Measurements on Nd2Te3 (Th3P4 type, I-43d) find a band gap of 0.6 eV.
Task: estimate the G0W0 and the Wannier-Mott model, for the lowest exciton, which may be dark or indirect result for orthorhombic neodymium telluride (Nd<sub>2</sub>Te<sub>3</sub>) [Pnma, no. 62] (geometry optimized at the r²SCAN+rVV10 level) (remark: with the binding by the Wannier–Mott model; 4f levels left out).
Answer: calculated optical band gap 0.69 eV

Task: estimate the r²SCAN with independent particles and HSE06's gap, where absorption reaches 1 per μm result for rhombohedral K<sub>3</sub>B<sub>6</sub>O<sub>10</sub>Cl [R3m, no. 160] (geometry: r2SCAN).
Answer: calculated optical band gap 7.02 eV

In the lab, NbI5 (phase not stated) shows a band gap of 1.0 eV.
Task: estimate the r²SCAN+rVV10 with independent particles and HSE06's gap, where absorption reaches 1 per μm result for triclinic niobium iodide (NbI<sub>5</sub>) [P-1, no. 2] (geometry optimized at the r²SCAN+rVV10 level) (remark: by direct transitions alone, 0.12 eV above the indirect gap).
Answer: calculated optical band gap 1.42 eV

Q: What does r²SCAN+rVV10 with independent particles and HSE06's gap, where absorption reaches 1 per μm give for AgCs<sub>2</sub>SbCl<sub>6</sub> double perovskite (geometry optimized at the r²SCAN+rVV10 level) (remark: by direct transitions alone, 1.11 eV above the indirect gap)?
A: The calculated optical band gap is 3.26 eV.

Task: estimate the r²SCAN with independent particles and HSE06's gap, where absorption reaches 1 per μm result for rhombohedral BaLiB<sub>9</sub>O<sub>15</sub> [R-3c, no. 167] (geometry: r2SCAN).
Answer: calculated optical band gap 8.05 eV

Measurements on CdP4 (P21/c) find a band gap of 1.0 eV (monoclinic).
Q: What does r²SCAN with independent particles and HSE06's gap, where absorption reaches 1 per μm give for monoclinic cadmium phosphide (CdP<sub>4</sub>) [P2<sub>1</sub>/c, no. 14] (geometry: r2SCAN) (remark: by direct transitions alone, 0.32 eV above the indirect gap)?
A: The calculated optical band gap is 1.35 eV.

Measurements on RbF (Fm-3m) find a band gap of 10.5 eV (rocksalt, 80 K, direct, Γ15(3/2)-Γ1 interband threshold, optical absorption).
Task: estimate the r²SCAN with independent particles and r²SCAN's gap, where absorption reaches 1 per μm result for rocksalt RbF (geometry: r2SCAN) (remark: by direct transitions alone, 0.12 eV above the indirect gap).
Answer: calculated optical band gap 6.49 eV

Experiment gives LiF (Fm-3m) a band gap of 13.6 eV (direct).
Q: What does r²SCAN with independent particles and G0W0's gap, where absorption reaches 1 per μm give for lithium fluoride (LiF) (geometry: r2SCAN)?
A: The calculated optical band gap is 14.83 eV.